Computed values

compound & symmetry & system & functional & remark & ³¹P isotropic hyperfine interaction a_iso [MHz] & dipolar ³¹P hyperfine coupling T (A∥ = A_iso + 2T) [MHz] \\
\hline
zinc-blende GaP & F-43m & Zn on Ga's site next to a vacancy of P, charge +1, spin 1/2, about C3v symmetry, nucleus: P with 4 Ga at 2.32 to 2.39 Å, 2.32 Å from the atom with the most spin, mean of 3 alike & PBEsol on HSE06 geometries & this charge is never the stable one; the isotropic part lacks core polarization; in a test radical the isotropic part was over 25% off the all-electron value & 5.19 & 7.60 \\